* hexagonal MgYIn [P-62m, no. 189], zinc substituting for magnesium, 16.7% Zn: HISS density of states N(E) averaged over approximately E_F ± 0.4 eV 0.168 states/eV per atom
* rhombohedral ordered Mg0.2Cd0.2Zn0.6Te [R3m, no. 160], (11-20) surface, 8.8 Å film: r2SCAN ionization potential (IP) 5.61 eV
* monoclinic ordered BePbP0.5As1.5 [C2, no. 5]: HSE06 density 6.372 g/cm3, avg. NN distance r_NN 2.326 angstrom, a-axis length 12.63 angstrom, b 5.627 angstrom, c 5.624 angstrom, β (conventional cell) 116.2 degrees
* orthorhombic ordered HfTa0.5Nb0.5Ge [Immm, no. 71], (100) surface, 7.6 Å film: HSE03 work function Φ 4.10 eV
* tetragonal Pd4Te [P-42_1c, no. 114], (001) surface, 11.5 Å film: HSE06 density of states N(E) averaged over approximately E_F ± 0.2 eV 0.410 states/eV per atom
* cubic VNi3Se4 [P-43m, no. 215], platinum substituting for nickel, 1 in 12: optB88-vdW (remark: doubtful: it includes the strain energy of another functional's geometry) ΔE_sub 0.50 eV
* orthorhombic Pd3B [Pnma, no. 62], nickel substituting for palladium (14-fold site), 1 in 24: PBEsol ΔE_sub 0.47 eV
* orthorhombic Ga2B3P5 [Imm2, no. 44], tin substituting for phosphorus (next to 1 B), 1 in 15: r2SCAN a-axis length 3.389 angstrom, b 17.91 angstrom, c 4.931 angstrom, mean dopant–nearest-neighbour distance 2.197 angstrom, relative variation of the volume per atom 1.716 %
* triclinic ordered MoAs1.5P0.5 [P1, no. 1]: PBEsol density of states N(E) averaged over approximately E_F ± 0.4 eV 0.240 states/eV per atom, alloy formation enthalpy from the Cmc21 parent compounds MoP2 and MoAs2 18.59 meV per atom
* Nb4W3, (0001) slab, about 13 Å thick ({111} on the underlying cubic axes), with Cr for the outermost W: r2SCAN (remark: doubtful) density of states N(E) averaged over approximately E_F ± 0.2 eV 0.881 states/eV per atom
* Ba3AuAg3, (100) slab, about 11 Å thick (on the ordered crystal's own axes), with Cu for the outermost Ag: HISS+SOC work function Φ 2.46 eV
* Cd4HgSe5 [I-4m2], (100) surface, 8.6 Å film: LDA (remark: doubtful: it includes the strain energy of another functional's geometry) E_surf 0.38 J/m2
* Ni2PtF8 [C2/m], (100) surface, 9.2 Å film: r2SCAN+rVV10 (remark: not the ground state) EA 5.53 eV
* Y4ScCu5 [P4/mmm], (110) surface, 9.6 Å film: HSE12s density of states N(E) averaged over approximately E_F ± 0.2 eV 0.782 states/eV per atom
* Pt2PdAl [P4/mbm]: r2SCAN density of states N(E) averaged over approximately E_F ± 0.4 eV 0.563 states/eV per atom
* triclinic HfZr2S3Te3 [P1, no. 1], chlorine substituting for sulfur (next to 2 Hf and 1 Zr), 1 in 12: HSE06+D3(BJ) density of states N(E) averaged over approximately E_F ± 0.4 eV 0.196 states/eV per atom